Calculated properties

Task: estimate the rev-vdW-DF2 result for MgSnSSe (P6̄m2) (at 3 GPa).
Answer: ΔV/V -11.01 %

Task: estimate the DFT (PBEsol) result for ZnGe₄S₅ (I4/mmm) (at 4 GPa).
Answer: ΔV/V -5.232 %

Q: What does PBE+D3(BJ) give for 1T-TiTe₂ (at 2 GPa)?
A: The ΔV/V is -4.094 %.

Q: What does DFT (PBE) give for HfGeTi₂O₈ (P422) (at 20 GPa)?
A: The ΔV/V is -7.943 %.

Task: estimate the DFT (PBE) result for AlB₃N₄ (R3m) (at 4.5 GPa).
Answer: ΔV/V -1.468 %

Task: estimate the r2SCAN meta-GGA result for In₂AsSb (P3m1) (at 3 GPa).
Answer: ΔV/V -5.261 %

Task: estimate the DFT (PBE) result for TiWN₂ (R3̄m) (at 4.5 GPa).
Answer: ΔV/V -1.367 %

Q: What does DFT (PBE) give for BaNiO3-type BaTiS₃ (at 6 GPa)?
A: The ΔV/V is -10.30 %.

Q: What does r2SCAN meta-GGA give for WMoO6 (P4/mmm) (at 7.5 GPa)?
A: The ΔV/V is -2.862 %.

Task: estimate the r2SCAN meta-GGA result for TiSiO₄ (P3̄m1) (at 8 GPa).
Answer: ΔV/V -5.927 %

Task: estimate the DFT (PBEsol) result for rutile IrO₂ (at 2 GPa).
Answer: ΔV/V -0.670 %

Q: What does DFT (PBEsol) give for GeTaCSn (P3m1) (at 12 GPa)?
A: The ΔV/V is -9.455 %.

Q: What does DFT (PBEsol) give for Ga₄Al₃PAs₆ (R3m) (at 3 GPa)?
A: The ΔV/V is -3.731 %.

Task: estimate the r2SCAN meta-GGA result for TaPtGe (P4/nmm) (at 4 GPa).
Answer: ΔV/V -2.402 %

Q: What does DFT (PBE) give for CdZnSSe (P3m1) (at 1 GPa)?
A: The ΔV/V is -1.768 %.

Q: What does r2SCAN meta-GGA give for Ga₇Te₁₀ (R32) (at 4 GPa)?
A: The ΔV/V is -11.77 %.